Computed values

Formula	Space group	Case	Method	Remark	Result
diamond cubic Si	Fd-3m	interstitial Ti, charge +1, spin 3/2, about Td symmetry, nucleus: Si with 4 Si at 2.33 to 2.42 Å and 1 Ti at 2.47 Å, 2.47 Å from the atom with the most spin, mean of 4 alike	DD-PBE0 on HSE06 geometries	the isotropic part lacks core polarization	²⁹Si a_iso 3.15 MHz; anisotropic part b of the silicon-29 hyperfine interaction (where A∥ = a + 2b) -0.77 MHz
gas-phase dissociation SiMe2(SH)⁻ → SiMe(SH)⁻ + CH3	-	-	ωB97M-V//ωB97X-D3(BJ)	not checked against measurements	ΔE of dissociation at 0 K 3.14 eV
amorphous indium-zinc oxide (1:1 In:Zn)	-	O atom (bonded to 1 In and 3 Zn; 3.27 Å from the defect) at an O vacancy (charge +2; the missing O was bonded to 2 In and 2 Zn; nearest metals Zn at 2.1 Å, In at 2.3 Å, In at 2.5 Å, Zn at 3.0 Å and Zn at 3.1 Å)	r²SCAN	such values missed their lab check; a learned potential made the glass	¹⁷O QCC (C_Q) 3.00 MHz; EFG asymmetry parameter η 0.73
bare Co(0001) slab	-	surface Co atom (bonded to 9 Co, and to Cl of the adsorbate; level with the adsorbate-free surface's top heavy atom; one of 6 alike) beside reacted Si(nPr)Cl3 (split into C3H7ClSi (on Co) and 2 × Cl (on Co)), θ = 1.19 nm⁻²	RPBE ΔSCF on r²SCAN+rVV10 geometries	its lab check passed, but had no case like this; its calibration, in a metal, may not carry over; other products may be lower; about the mean of a spin-split line	binding energy of the Co 2p3/2 photoemission line (zero at the Fermi level, calibrated using one measured line) 778.08 eV
an uncharged 180° domain wall in an NbOI2-type monolayer of NbOBr2	-	at +2% strain along the metal-oxygen chain axis with the other axis held, started between two pairs of chains, two walls per 2 cells	r²SCAN+rVV10	not checked against measurements; the wall may be at a saddle, and functionals differ widely	domain wall energy (negative if stripe domains are favored) 0.44 meV/Å; maximum polar displacement within a domain as a fraction of the single-domain value 0.99
ZnO	-	arsenic-on-oxygen substitution (As_O), charge +1, spin 1, about C1 symmetry, nucleus: As with 4 Zn at 2.35 to 2.47 Å, part of the defect and with the most spin	r²SCAN on HSE06 geometries	-	CQ(⁷⁵As) -266 MHz; integrated spin magnetization in the atom's Voronoi volume 1.021 electrons
alpha-Al₂O₃	-	yttrium-on-aluminum substitution (Y_Al), charge +1, spin 1/2, about C1 symmetry, nucleus: Y with 8 O at 2.06 to 3.07 Å, part of the defect, 4.19 Å from the atom with the most spin	HSE06	-	integrated spin magnetization in the atom's Voronoi volume 0.007 electrons; s-projected spin magnetization within the atom's PAW sphere 0.001 electrons; p-orbital spin population in the atom's PAW sphere 0.013 electrons; Nd↑ − Nd↓ in the atom's PAW sphere 0.007 electrons; atomic f spin population ρf (PAW sphere) 0.003 electrons
Ir	Fm-3m, no. 225	substitutional bromine (Br_Ir)	RPBE + defect scattering theory	-	residual resistivity per atomic percent in the dilute limit 5.30 μΩ cm per at.%
bare TiN(100) slab	-	butanoic acid adsorbed, 1.16 nm² supercell, gas pressure 10 Pa	transition-state theory on rev-vdW-DF2//r²SCAN+rVV10	not checked against measurements	log10(θ) at adsorption-desorption equilibrium for the intact molecule, 250 °C, reactions ignored -3.0
a single Ta adatom on Pt(111)	-	-	PBEsol	the same calculation in r2SCAN+rVV10 missed its lab check on metal adatoms	adsorption energy relative to the free atom (negative = bound) -8.718 eV
gas-phase dissociative electron attachment e⁻ + GaMe3(PH3) → GaMe2(PH3) + CH3⁻	-	-	CCSD(T)//ωB97X-D3(BJ)	not checked against measurements	thermochemical reaction threshold ΔE(0 K) 3.22 eV
amorphous indium-gallium oxide (3:1 In:Ga)	-	O atom (bonded to 3 In at 2.07 to 2.12 Å), pristine, quenched model 3	r²SCAN	such values missed their lab check; a learned potential made the glass	¹⁷O QCC (C_Q) 4.06 MHz; EFG asymmetry parameter η 0.49